Simulation summary

compound  space group  case  functional  remark  result
Zr3Cl2F4  -  2D form  PBEsol  -  average nearest-neighbor distance ⟨dNN⟩ 2.310 angstrom; separation of the outermost nuclei along the surface normal 3.693 angstrom; lattice parameter a 5.419 angstrom; mean Cl–neighbor distance (3 nearest neighbors) 2.587 angstrom; mean F–neighbor distance (3 nearest neighbors) 2.233 angstrom
RuNi2AgAl4  R-3m  Si_Al center (next to 1 Ag, 6 Al, 4 Ni and 3 Ru), 25% Si  PBE  -  lattice parameter a 4.180 angstrom; ⟨d⟩ from the doped site to its 14 NNs 2.730 angstrom; ΔV/V (per-atom volumes) -1.633 %
In5PAs4  R3m  -  PET-OMat-S (machine-learned potential)  -  elastic stiffness constant C44 23.37 GPa; Poisson's ratio (Voigt–Reuss–Hill average) 0.272; HV (empirical estimate) 4.052 GPa; longitudinal acoustic velocity (polycrystalline average) 4.065 km s⁻¹; polycrystalline transverse sound velocity 2.276 km s⁻¹; Debye temperature from elastic constants 245.5 K
SnPb2Ge8Si3  Cm  -  PBE  -  crystal density 5.437 g/cm^3; average nearest-neighbor distance ⟨dNN⟩ 2.509 angstrom; lattice parameter a 13.92 angstrom; unit cell dimension b 4.153 angstrom; c 12.74 angstrom; β angle of the conventional unit cell 96.20 °
Au2O3  Fdd2  (010)-oriented surface, 6.4 Å film  PBEsol  doubtful: the gap is so narrow that the bands may be crossed or inverted  theoretical lowest direct bandgap 0.170 eV
W3MoS6Se2  Cm  -  PBE+D3(BJ)  -  theoretical band gap Eg 0.85 eV
Ca2MgNi3H9  P-3m1  -  MACE-MPA-0 (machine-learned potential)  -  cell volume per atom 8.4 Å3/atom
InGaSSe  P3m1  2D form, 4 layers  PBE+D3(BJ)  -  harmonic mean of the directional hole effective masses 2.233 m0